Pd5Se2 [C2/c, #15], (100)-oriented surface, slab: large | r2SCAN | adsorption energy of OOH by r2SCAN: 6.038 eV
Cu7Ni4Li [P4mm, #99], (001)-oriented surface, slab: large | r2SCAN | adsorption energy of OOH by r2SCAN: 2.18 eV
Pt2ErSi [Pnma, #62], (211)-oriented surface | r2SCAN | adsorption energy of OOH by r2SCAN: 1.31 eV